Q: What does rev-vdW-DF2 give for Cu(acac) adsorbed on Al/Cu-terminated θ-CuAl2(101) (acac: acetylacetonate) (remark: some starts fell apart, so it may be short-lived)?
A: The shortest adsorbate-to-substrate Cu–Al bond distance is 2.35 Å, the shortest Cu(adsorbate)–Cu(surface) bond length is 2.52 Å, the shortest adsorbate-to-substrate O–Al bond distance is 1.87 Å, the longest C-C bond length in the adsorbate is 1.49 Å, the Cu–O bond length in the adsorbate is 2.05 Å and the d_max(C-O) within the adsorbate is 1.31 Å.